Calculated properties

Experimentally, ZrP (P63/mmc) has a density of 5.57 g/cm³ (β, X-ray). Calculations on hexagonal ZrP with DFT-r2SCAN yield a density of 5.42 g/cm³, an energy above competing phases of -266 meV/atom, a cohesive energy of 6.10 eV/atom and a states at Fermi level of 0.31 per eV per atom. Calculations on tetragonal Al8Ge [I4/mmm] with revTPSS yield a density of 3.28 g/cm³ and a states at Fermi level of 0.40 per eV per atom. With DFT-r2SCAN, we obtain for Li2Mg6Al [Fmmm] a density of 1.68 g/cm³, an energy above competing phases of 31 meV/atom, a cohesive energy of 1.92 eV/atom and a states at Fermi level of 0.31 per eV per atom. With DFT-r2SCAN, we obtain for tetragonal AgHg2AlSe4 [I-42m] a density of 6.55 g/cm³, an energy above competing phases of 8 meV/atom and a cohesive energy of 2.68 eV/atom.